DFT results

TaSeTe (P3m1)
functional: TM
remark: doubtful: it includes the strain energy of another functional's geometry
E_form: -0.59 eV atom⁻¹

Cs3KNiO4 (Cm)
functional: r²SCAN
volume per atom: 22.4 Å³/atom

Fe2CoGa (P4/mmm)
functional: PBEsol
near-Fermi-level density of states (DOS, window half-width ≈ 0.4 eV): 0.819 states/eV per atom
spin polarization near EF: -58.04 %
largest atomic spin magnetic moment: 2.456 μB

(010)-oriented LaRu2B2 surface (Fddd), 9.1 Å thin film
functional: r²SCAN
calculated bandgap: 0.00 eV

BeCdSn2As4 (I-42m), neutral Sn vacancy defect, pure-element reservoirs, 32-atom supercell
functional: vdW-DF3-opt2
remark: doubtful: it includes the strain energy of another functional's geometry
energy of formation: 3.49 eV

AuAsS4 (P-1), Ge substitutional on As, 16.7% Ge substitution
functional: TM
remark: doubtful
total magnetization of the cell: 0.251 μB
largest atomic spin magnetic moment: 0.053 μB

GaAl3N3P (Cm), Si substitutional on Ga, sublattice concentration 1/4
functional: mBEEF
remark: doubtful: it includes the strain energy of another functional's geometry
substitutional energy: 1.34 eV

hexagonal Sb2Te
functional: HSE06+D3(BJ)
near-Fermi-level density of states (DOS, window half-width ≈ 0.4 eV): 0.108 states/eV per atom

PbCdSn2Te2Se2 (Pmmm)
functional: HSE06
remark: doubtful: it includes the strain energy of another functional's geometry
E_form: -0.37 eV atom⁻¹

(110)-oriented MgMnAu2 surface (Fm-3m), 4.5 Å thin film
functional: PBEsol+SOC
work function φ: 4.19 eV

MgPbBr4 (P2/m), sheet, 2 layers
functional: rVV10
me*: 0.37 m_e

BeZn2Te3, (100) slab, approx. thickness: 8 Å, orientation: {110} (parent cubic basis), substitution: O for outermost Te
functional: HISS
CBM depth below vacuum: 4.59 eV

(110)-oriented Ta4W3Mo4 surface (C2/m), 4.4 Å thin film
functional: r²SCAN
near-Fermi-level density of states (DOS, window half-width ≈ 0.2 eV): 1.027 states/eV per atom

Ge7Si5 (Pm)
functional: LDA
calculated largest energy gap near the Fermi level: 0.457 eV
calculated E_LUMO − E_HOMO: 0.457 eV

(10-10)-oriented Co2AuCuSn4 surface (P-3m1), 3.5 Å thin film
functional: r²SCAN
work function φ: 4.59 eV

ordered Sc0.5In0.5N (Pmma)
functional: MACE-MPA-0 (machine-learned potential)
volume per atom: 12.2 Å³/atom